| crystal | case | theory | remark | log10 of the backward rate constant in s⁻¹ (300 °C, per site at unit coverages) |
|---|---|---|---|---|
| dissociation of adsorbed Si₂H₆ into adsorbed SiH₃SiH₂ and H on O-precovered Mo(110) (10.7 O atoms per nm²) | cell cross-section 1.12 nm^2 | harmonic transition-state theory on r2SCAN+rVV10//rev-vdW-DF2 | the same calculation in rev-vdW-DF2 missed its lab check on clean surfaces' barriers; the layer rearranges into a lower form than its reference; the layer rearranges into a higher form than its reference, and a lower one may exist; an adsorbed state may be short-lived; the layer has a lower arrangement that the search missed; the barrier may be too low, as DFT didn't follow the whole path | -2.4 |